Computed values

DFT (PBE) gives HfZrNiSi2 [I-4m2] (remark: doubtful: it includes the strain energy of another functional's geometry) a heat of formation of -0.4 eV per atom. DFT (PBE) gives ordered Ge$_{0.8125}$Sn$_{0.1875}$ [Cm] (remark: doubtful: it includes the strain energy of another functional's geometry) a heat of formation of 0.1 eV per atom. PET-OMat-S (machine-learned potential) gives SbNbC$_2$ [P6$_3$mc] a heat of formation of 0.7 eV per atom. rSCAN predicts that Sr2TiSnO6 [P4/mbm] (remark: doubtful: it includes the strain energy of another functional's geometry) has a heat of formation of -3.0 eV per atom. DFT-LDA predicts that ScLaBiAlO$_6$ [R3] has a heat of formation of -3.2 eV per atom. MACE-MPA-0 (machine-learned potential) predicts that Cd$_3$S$_2$Se [P3m1] has a heat of formation of -0.6 eV per atom. PBE+U predicts that K$_3$Co$_2$F$_9$ [P6$_3$/mmc] has a heat of formation of -2.6 eV per atom. r2SCAN meta-GGA gives Ni$_2$Fe$_2$N [P4/mmm] a heat of formation of -0.1 eV per atom. r2SCAN+rVV10 predicts that ordered Sc$_{0.5}$Ga$_{0.5}$N [R$\bar{3}$m] (remark: doubtful: it includes the strain energy of another functional's geometry) has a heat of formation of -1.3 eV per atom. SevenNet-0 (machine-learned potential) predicts that ScAlN2 [R-3m] has a heat of formation of -1.5 eV per atom. DFT (PBE) gives ordered Sn$_{0.75}$Si$_{0.25}$O$_2$ [Cmmm] a heat of formation of -1.8 eV per atom. DFT-LDA predicts that BaCO$_3$ (barium carbonate) [C2/m] has a heat of formation of -2.5 eV per atom. When BaCO3 (witherite, Pnma) is measured, the formation enthalpy is -1219 kJ/mol, or -2.527 eV/atom (298 K).